Calculated properties

formula	space group	case	functional	conductivity effective mass at an electron concentration of 10²⁰ cm⁻³ and 300 K [m0]	power factor S²σ at optimal electron doping at 300 K for a relaxation time of 10 fs [μW/(cm K²)]	best-axis power factor S²σ at optimal electron doping at 300 K for a relaxation time of 10 fs [μW/(cm K²)]	hole conductivity effective mass m*c (p = 10²⁰ cm⁻³, T = 300 K) [m0]
trigonal HfMoTe2SeS	P-3m1, No. 164	temperature: 300, doping: 20	r2SCAN with spin-orbit coupling	0.58	9.4	14.2	1.92